Relaxed structures from a DFT study of N on C's site at the Si core of the 30° Shockley partial in SiC (F-43m)

They can include metastable forms and reference structures, such as a clean host or a free molecule. Learned potentials proposed many of the starting structures, and made any amorphous part.

The defect in the dipole's cell (C287NSi288, charge +2, net moment 1 μB), relaxed in r2SCAN:
576
Lattice="16.4965 -15.1155 0.7512 15.6266 15.1155 -0.6638 0 0 12.3218" pbc="T T T"
C 9.607 7.229 -0.273
Si 20.334 5.353 -0.163
C 20.322 7.225 -0.171
Si 11.403 7.852 -0.192
Si 22.09 7.861 -0.228
C 11.421 9.754 -0.175
C 16.856 2.196 -0.05
Si 13.272 2.825 -0.09
Si 18.613 2.833 -0.073
C 13.223 4.711 -0.142
C 18.573 4.714 -0.121
Si 15.002 5.338 -0.121
C 14.986 7.224 -0.133
Si 16.765 7.851 -0.129
C 16.771 9.737 -0.106
Si 13.219 10.37 -0.113
Si 18.548 10.362 -0.124
C 18.568 12.246 -0.074
Si 11.668 0.3 0.042
Si 16.934 0.311 0.036
C 13.263 12.266 -0.047
Si 15.067 12.897 -0.025
C 9.975 -0.364 0.116
Si 9.989 -2.252 0.229
Si 20.628 -2.194 0.185
C 22.519 -5.333 0.32
C 24.317 -2.759 0.335
Si 8.253 -4.814 0.365
Si 24.313 -4.693 0.389
C 8.274 -2.996 0.36
C 6.464 -5.395 0.452
Si 4.706 -2.235 0.546
Si 26.138 -2.177 0.641
C 4.734 -0.339 0.656
Si 3.047 0.318 0.741
C 31.673 -0.32 0.835
C 26.278 -0.255 0.933
Si 29.925 0.32 0.886
C 3.235 2.209 0.911
Si 5.059 2.819 0.973
Si 26.544 2.909 1.131
C 5.097 4.713 1.058
C 26.53 4.755 1.167
Si 6.904 5.316 1.19
Si 8.708 7.868 1.241
C 7.368 -0.503 1.258
C 8.785 2.144 1.317
N 24.751 2.35 1.256
C 10.525 4.701 1.328
Si 22.986 5.395 1.29
C 22.986 7.252 1.295
Si 10.565 2.808 1.385
Si 21.26 2.856 1.412
C 15.904 4.711 1.429
C 21.236 4.73 1.369
Si 12.313 5.333 1.381
Si 17.674 5.342 1.419
C 12.303 7.227 1.362
C 17.658 7.223 1.408
Si 14.091 7.851 1.403
Si 19.43 7.853 1.38
C 14.104 9.744 1.427
C 19.43 9.73 1.398
Si 15.892 10.369 1.444
C 23.096 -0.289 1.499
C 14.182 2.195 1.475
C 19.519 2.205 1.473
Si 15.95 2.826 1.477
C 15.931 12.26 1.503
Si 17.72 12.894 1.493
C 12.527 -0.325 1.621
C 17.847 -0.318 1.59
Si 9.001 0.268 1.571
Si 14.28 0.31 1.586
Si 19.594 0.32 1.561
Si 24.727 0.529 1.609
C 14.393 -12.901 1.687
Si 16.187 -12.27 1.668
C 16.229 -10.381 1.729
Si 18.02 -9.754 1.741
Si 16.22 -4.72 1.739
C 16.174 -2.834 1.69
Si 12.61 -2.209 1.707
Si 17.941 -2.205 1.688
Si 12.695 -9.734 1.777
C 12.686 -7.86 1.795
C 18.032 -7.863 1.765
Si 14.466 -7.231 1.764
Si 19.821 -7.24 1.801
C 14.445 -5.349 1.753
C 19.813 -5.345 1.782
Si 10.889 -4.732 1.815
Si 21.599 -4.715 1.831
C 10.856 -2.853 1.781
C 21.562 -2.815 1.768
Si 7.359 -2.304 1.84
Si 23.338 -2.165 1.791
C 23.415 -7.886 1.919
Si 9.137 -7.243 1.896
C 9.125 -5.381 1.908
C 25.219 -5.329 1.963
Si 5.575 -4.763 2.008
C 5.589 -2.894 2.036
Si 27.024 -4.727 2.104
Si 5.797 0.273 2.113
C 27.06 -2.821 2.173
Si 28.884 -2.217 2.253
C 2.185 -0.326 2.272
Si 0.441 0.316 2.32
C 29.022 -0.318 2.403
Si 27.3 0.326 2.494
C 5.988 2.152 2.504
C 27.349 2.228 2.634
Si 25.667 5.395 2.736
Si 7.816 2.742 2.78
C 7.812 4.663 2.766
C 23.887 4.785 2.803
Si 9.606 5.317 2.841
C 9.607 7.228 2.807
C 22.177 2.225 2.939
Si 23.875 2.958 2.862
C 13.219 4.708 2.939
Si 20.337 5.355 2.918
C 14.986 7.225 2.947
C 20.324 7.23 2.909
Si 11.402 7.853 2.888
Si 22.093 7.869 2.853
C 11.418 9.755 2.906
C 11.483 2.183 2.968
C 16.86 2.198 3.029
Si 13.265 2.819 2.993
Si 18.616 2.834 3.006
C 18.575 4.716 2.959
Si 15 5.336 2.96
Si 16.767 7.853 2.952
C 16.776 9.741 2.974
Si 13.216 10.37 2.969
Si 18.558 10.368 2.956
C 13.257 12.266 3.037
C 18.599 12.258 3.005
C 15.195 -0.32 3.132
C 20.491 -0.309 3.128
Si 11.585 0.302 3.135
Si 16.946 0.313 3.116
Si 22.216 0.333 3.055
Si 15.059 12.896 3.058
C 17.055 -12.904 3.196
Si 13.53 -12.258 3.244
Si 18.857 -12.275 3.21
C 13.513 -2.84 3.246
Si 15.273 -2.205 3.219
C 9.791 -0.344 3.216
C 13.563 -10.375 3.3
C 18.904 -10.384 3.282
Si 20.702 -9.765 3.338
Si 15.35 -9.746 3.278
C 15.354 -7.861 3.301
Si 11.805 -7.23 3.349
Si 17.138 -7.234 3.301
C 11.787 -5.358 3.34
C 17.122 -5.346 3.288
Si 13.554 -4.721 3.294
Si 18.902 -4.721 3.306
C 18.857 -2.831 3.252
Si 9.944 -2.219 3.314
Si 20.628 -2.198 3.27
C 10.033 -7.867 3.408
C 20.721 -7.865 3.355
Si 22.516 -7.243 3.432
C 22.522 -5.329 3.399
C 24.331 -2.746 3.41
C 6.457 -5.377 3.533
Si 8.218 -4.733 3.452
Si 24.317 -4.685 3.466
C 8.18 -2.819 3.451
Si 4.768 -2.244 3.622
Si 26.178 -2.191 3.721
C 4.945 -0.351 3.713
Si 3.146 0.302 3.803
C 31.652 -0.322 3.922
C 26.415 -0.312 4.03
Si 29.911 0.319 3.977
Si 24.78 0.536 3.97
C 3.258 2.197 3.985
Si 5.073 2.808 4.046
C 5.103 4.707 4.13
Si 26.546 2.918 4.226
C 24.788 2.351 4.343
C 26.554 4.777 4.251
Si 6.906 5.315 4.266
Si 8.707 7.868 4.32
C 8.751 2.126 4.417
C 10.517 4.692 4.411
C 21.238 4.73 4.448
Si 22.991 5.391 4.378
C 12.301 7.224 4.442
C 22.988 7.25 4.373
Si 10.552 2.795 4.472
Si 21.265 2.855 4.494
C 15.905 4.711 4.508
Si 12.309 5.329 4.462
Si 17.675 5.341 4.499
C 17.657 7.222 4.488
Si 14.09 7.849 4.483
Si 19.429 7.851 4.461
C 14.104 9.742 4.506
C 19.428 9.728 4.482
Si 15.893 10.368 4.523
C 23.209 -0.265 4.61
Si 14.284 0.31 4.647
C 14.184 2.195 4.553
C 19.521 2.205 4.551
Si 15.951 2.826 4.556
C 15.933 12.26 4.579
Si 17.723 12.895 4.565
Si 16.181 -12.268 4.747
C 12.534 -0.328 4.668
C 17.847 -0.317 4.677
Si 19.594 0.321 4.651
C 14.384 -12.901 4.764
C 16.227 -10.38 4.809
Si 18.018 -9.751 4.822
C 18.032 -7.86 4.845
Si 14.47 -7.226 4.847
C 14.448 -5.345 4.836
Si 16.222 -4.718 4.821
C 10.857 -2.858 4.835
C 16.175 -2.833 4.773
C 21.578 -2.808 4.847
Si 12.611 -2.211 4.774
Si 17.942 -2.204 4.771
Si 8.929 0.261 4.823
Si 12.701 -9.725 4.861
C 12.694 -7.851 4.879
Si 19.822 -7.237 4.882
C 19.816 -5.341 4.863
Si 10.89 -4.735 4.883
Si 21.604 -4.709 4.911
Si 23.364 -2.149 4.876
C 23.416 -7.887 4.998
Si 9.138 -7.245 4.958
C 9.127 -5.384 4.953
C 25.218 -5.329 5.043
Si 5.573 -4.769 5.101
C 5.577 -2.903 5.149
Si 7.337 -2.297 5.102
Si 27.024 -4.734 5.19
C 27.061 -2.834 5.268
Si 28.881 -2.214 5.342
C 2.199 -0.324 5.318
Si 0.45 0.315 5.378
Si 5.72 0.289 5.366
C 29.009 -0.316 5.507
Si 27.273 0.341 5.578
C 5.954 2.176 5.602
C 7.34 -0.491 5.681
C 27.381 2.232 5.726
C 7.806 4.671 5.848
Si 25.663 5.4 5.813
Si 7.797 2.757 5.871
Si 23.891 2.921 5.902
C 23.887 4.778 5.896
Si 9.604 5.319 5.922
C 9.607 7.229 5.887
Si 22.092 7.859 5.934
C 11.5 2.185 6.046
C 22.169 2.232 6.028
C 13.223 4.711 6.019
C 18.575 4.714 6.04
Si 15.002 5.338 6.04
Si 20.337 5.351 5.999
C 14.986 7.224 6.028
C 20.323 7.224 5.99
Si 11.403 7.85 5.97
Si 16.765 7.851 6.033
C 11.422 9.749 5.987
Si 13.219 10.368 6.049
Si 18.548 10.362 6.037
Si 22.262 0.357 6.115
C 16.858 2.197 6.11
Si 13.272 2.825 6.071
Si 18.616 2.833 6.087
C 16.77 9.737 6.055
C 18.568 12.246 6.088
C 13.265 12.262 6.117
Si 15.069 12.896 6.138
C 15.179 -0.319 6.214
C 20.523 -0.304 6.201
Si 11.668 0.3 6.203
Si 16.937 0.312 6.197
C 17.057 -12.904 6.27
Si 13.537 -12.259 6.332
Si 18.86 -12.276 6.284
C 13.503 -2.835 6.327
C 18.864 -2.829 6.332
Si 15.267 -2.204 6.299
Si 20.636 -2.194 6.346
C 9.975 -0.363 6.276
C 13.569 -10.374 6.382
C 18.905 -10.385 6.357
Si 20.704 -9.77 6.414
Si 15.352 -9.745 6.36
C 15.357 -7.859 6.382
C 20.722 -7.869 6.434
Si 11.802 -7.224 6.43
Si 17.139 -7.233 6.382
C 11.778 -5.349 6.422
C 17.125 -5.345 6.369
Si 13.549 -4.717 6.375
Si 18.905 -4.719 6.386
Si 9.989 -2.251 6.39
C 10.026 -7.85 6.49
Si 22.516 -7.247 6.511
C 22.52 -5.334 6.48
Si 8.254 -4.814 6.526
Si 24.313 -4.692 6.548
C 8.274 -2.996 6.52
C 24.322 -2.759 6.496
C 6.465 -5.396 6.613
Si 4.706 -2.235 6.707
Si 26.152 -2.194 6.796
C 4.734 -0.339 6.818
Si 3.047 0.318 6.902
C 31.679 -0.322 7
Si 29.933 0.319 7.048
C 26.31 -0.291 7.081
C 3.233 2.209 7.072
Si 5.058 2.818 7.134
C 5.097 4.712 7.218
Si 26.544 2.908 7.292
C 26.548 4.769 7.328
C 7.368 -0.503 7.419
C 24.768 2.335 7.432
Si 6.903 5.315 7.35
Si 8.707 7.866 7.401
C 8.785 2.144 7.478
Si 10.565 2.808 7.546
C 10.524 4.701 7.489
C 21.238 4.729 7.531
Si 12.312 5.333 7.542
Si 22.993 5.392 7.453
C 12.303 7.226 7.524
C 22.987 7.252 7.459
Si 19.431 7.852 7.541
Si 24.757 0.524 7.608
C 14.183 2.196 7.636
C 19.519 2.205 7.633
Si 15.951 2.826 7.638
Si 21.263 2.854 7.57
C 15.905 4.711 7.589
Si 17.675 5.341 7.58
C 17.658 7.223 7.569
Si 14.091 7.85 7.565
C 14.104 9.742 7.589
C 19.431 9.729 7.559
Si 15.892 10.368 7.606
C 23.134 -0.299 7.703
Si 9 0.268 7.732
Si 14.28 0.31 7.746
Si 19.6 0.321 7.722
C 15.931 12.259 7.666
Si 17.721 12.894 7.655
C 14.4 -12.901 7.849
Si 16.189 -12.27 7.829
Si 17.943 -2.204 7.848
C 12.526 -0.325 7.781
C 17.852 -0.318 7.75
C 16.231 -10.381 7.89
Si 18.021 -9.754 7.902
Si 12.699 -9.728 7.937
C 18.033 -7.863 7.926
Si 14.469 -7.227 7.925
C 14.448 -5.346 7.913
C 19.813 -5.345 7.944
Si 16.222 -4.718 7.9
C 10.856 -2.852 7.941
C 16.176 -2.833 7.851
C 21.566 -2.819 7.93
Si 12.61 -2.208 7.868
C 12.692 -7.854 7.956
Si 19.821 -7.24 7.962
Si 10.889 -4.731 7.976
Si 21.599 -4.718 7.992
Si 7.359 -2.304 8.001
Si 23.345 -2.18 7.961
C 23.414 -7.887 8.08
Si 9.137 -7.242 8.057
C 9.126 -5.379 8.07
C 25.218 -5.332 8.124
Si 5.576 -4.765 8.169
C 5.59 -2.895 8.197
Si 27.024 -4.734 8.267
C 27.061 -2.832 8.337
Si 5.797 0.273 8.274
Si 28.883 -2.221 8.414
C 2.186 -0.327 8.436
Si 0.443 0.315 8.483
C 29.017 -0.321 8.565
Si 27.301 0.34 8.643
C 5.987 2.152 8.665
C 27.38 2.231 8.803
Si 7.816 2.742 8.941
C 7.812 4.663 8.927
Si 25.666 5.393 8.889
Si 23.877 2.945 8.994
C 23.885 4.787 8.981
Si 9.606 5.317 9.002
C 9.607 7.228 8.968
Si 22.094 7.867 9.015
C 11.483 2.183 9.129
C 22.163 2.227 9.114
C 13.219 4.707 9.1
C 18.576 4.715 9.121
Si 15.001 5.336 9.121
Si 20.339 5.354 9.078
C 14.987 7.224 9.108
C 20.325 7.229 9.071
Si 11.402 7.852 9.051
Si 16.767 7.852 9.113
C 16.777 9.74 9.135
C 11.418 9.754 9.069
Si 13.216 10.369 9.131
Si 18.558 10.367 9.117
Si 22.215 0.346 9.22
C 16.861 2.198 9.191
Si 13.265 2.819 9.154
Si 18.618 2.834 9.167
C 13.255 12.265 9.2
C 18.599 12.258 9.166
Si 15.058 12.896 9.219
C 15.194 -0.32 9.291
C 20.495 -0.311 9.29
Si 11.585 0.302 9.295
Si 16.945 0.312 9.275
C 17.055 -12.904 9.359
Si 13.54 -12.257 9.408
Si 18.857 -12.276 9.372
C 18.904 -10.384 9.443
Si 15.352 -9.745 9.439
C 17.122 -5.346 9.449
C 13.513 -2.84 9.407
C 18.858 -2.832 9.413
Si 15.273 -2.205 9.379
Si 20.629 -2.201 9.43
C 9.791 -0.344 9.377
C 13.568 -10.373 9.462
Si 20.702 -9.766 9.499
C 15.356 -7.859 9.462
C 20.72 -7.867 9.516
Si 11.805 -7.23 9.508
Si 17.138 -7.234 9.462
C 11.787 -5.357 9.501
Si 13.554 -4.721 9.454
Si 18.902 -4.722 9.467
Si 9.944 -2.219 9.475
C 10.033 -7.866 9.57
Si 22.515 -7.246 9.593
C 22.52 -5.333 9.561
Si 8.218 -4.734 9.613
Si 24.314 -4.695 9.629
C 8.18 -2.819 9.613
C 24.325 -2.758 9.576
C 6.457 -5.378 9.696
Si 4.768 -2.244 9.783
Si 26.165 -2.206 9.872
C 4.946 -0.351 9.874
Si 3.147 0.302 9.965
C 31.647 -0.322 10.085
Si 29.906 0.32 10.137
C 3.259 2.197 10.146
C 26.371 -0.311 10.157
Si 5.073 2.808 10.207
Si 24.749 0.517 10.261
C 5.103 4.707 10.291
Si 26.547 2.913 10.371
C 26.549 4.77 10.409
Si 6.906 5.314 10.427
C 24.782 2.325 10.528
Si 22.991 5.389 10.536
C 22.987 7.248 10.54
Si 8.707 7.866 10.482
C 8.751 2.126 10.577
Si 10.552 2.794 10.633
C 10.517 4.692 10.572
C 21.237 4.729 10.613
Si 12.309 5.328 10.623
C 12.301 7.224 10.604
C 17.657 7.222 10.649
Si 14.091 7.849 10.644
Si 19.429 7.851 10.622
C 19.428 9.727 10.643
C 14.184 2.195 10.713
C 19.52 2.204 10.718
Si 15.951 2.826 10.717
Si 21.263 2.856 10.655
C 15.904 4.71 10.669
Si 17.674 5.341 10.66
C 14.104 9.742 10.667
Si 15.893 10.368 10.684
C 15.933 12.259 10.739
Si 17.723 12.895 10.726
C 12.534 -0.328 10.829
C 17.841 -0.318 10.834
C 23.187 -0.281 10.783
Si 14.284 0.309 10.808
Si 19.585 0.32 10.81
C 14.387 -12.901 10.933
Si 16.183 -12.268 10.911
C 16.174 -2.834 10.934
Si 12.61 -2.212 10.935
Si 17.939 -2.205 10.93
C 16.227 -10.38 10.971
Si 18.018 -9.751 10.983
Si 12.7 -9.727 11.017
C 12.692 -7.854 11.039
C 18.031 -7.861 11.006
Si 14.469 -7.227 11.007
Si 19.821 -7.238 11.043
C 14.447 -5.346 10.996
C 19.814 -5.343 11.024
Si 10.89 -4.736 11.043
Si 16.221 -4.719 10.982
C 10.857 -2.858 10.997
C 21.572 -2.812 11.01
Si 23.356 -2.167 11.044
Si 8.929 0.261 10.984
Si 9.137 -7.246 11.117
C 9.127 -5.385 11.115
Si 21.601 -4.714 11.073
C 23.415 -7.888 11.159
C 25.217 -5.331 11.206
Si 5.572 -4.769 11.261
C 5.577 -2.903 11.31
Si 7.337 -2.297 11.263
Si 27.021 -4.73 11.352
C 27.051 -2.821 11.429
Si 28.874 -2.214 11.501
C 2.198 -0.324 11.479
Si 0.449 0.316 11.538
Si 5.72 0.29 11.527
C 28.984 -0.312 11.661
Si 27.246 0.348 11.75
C 7.34 -0.491 11.843
C 5.955 2.176 11.763
C 27.357 2.235 11.892
Si 7.797 2.757 12.032
C 7.807 4.671 12.009
Si 25.661 5.397 11.967
Si 23.878 2.92 12.06
C 23.89 4.764 12.065
Si 9.604 5.319 12.083
C 11.5 2.185 12.207
C 22.178 2.224 12.202
Si 22.236 0.341 12.284
C 17.059 -12.905 12.433
Si 18.861 -12.276 12.446
C 15.177 -0.32 12.375
C 20.5 -0.305 12.354
Si 13.534 -12.257 12.494
C 13.564 -10.375 12.543
C 18.905 -10.385 12.518
Si 15.351 -9.746 12.521
C 15.355 -7.861 12.542
Si 17.138 -7.234 12.543
C 17.123 -5.347 12.53
Si 13.548 -4.719 12.535
Si 18.902 -4.721 12.547
C 13.502 -2.836 12.488
C 18.858 -2.831 12.492
Si 15.265 -2.205 12.46
Si 20.704 -9.77 12.576
C 20.721 -7.869 12.595
Si 11.8 -7.227 12.589
C 11.777 -5.352 12.583
C 10.024 -7.855 12.651
Si 22.515 -7.247 12.673
